We ran r²SCAN on BaMg2AgGe [I4mm] and found that its field gradient Vzz (Ba) is 8.03 ×10²¹ V/m², its field gradient's asymmetry (Ba) is 0.00, its quadrupole coupling size (Ba) is 45.8 MHz, its highest NQR line (Ba) is 22.9 MHz, its field gradient Vzz (Mg) is 0.81 ×10²¹ V/m² and its field gradient's asymmetry (Mg) is 0.76.

We ran r²SCAN on intermetallic Mg₆IrZn [I4/mmm, no. 139] and found that its volume is 18.7 Å³/atom.

When intermetallic ScPd₆Au₂ [P4₂/mnm, no. 136] is calculated with r²SCAN, the calculated band gap is 0.00 eV.

We ran r²SCAN on SrLa2BeO5 [Pna21] and found that its mean Bader charge (Sr) is 1.56 e, its mean Bader charge (La) is 2.10 e, its mean Bader charge (Be) is 1.74 e and its mean Bader charge (O) is -1.50 e.